Compound, Space group, System, Method, Remark, Result
Al1 As1 Ga2 P2, P3m1, -, GFN1-xTB (tight binding), -, shear modulus (Hill average) 32.71 GPa; Young's modulus (Hill average) 83.85 GPa; elastic constant C11 115.8 GPa; elastic constant C12 47.59 GPa; elastic constant C13 34.27 GPa; elastic constant C33 113.3 GPa
rhombohedral potassium niobate, R3m, -2.4% uniaxial strain along [11-20], PBE, doubtful, shortest distance from O to its first shell of neighbours 1.843 Å; mean transverse strain 1.195 %
HfWO4, P4/mmm, -, MACE-MPA-0 (machine-learned potential), -, bulk modulus 276 GPa
Au2PbPSb, Amm2, +1.2% uniaxial strain along [010], PET-OMAD-S (machine-learned potential), -, volume 25.3 Å³ per atom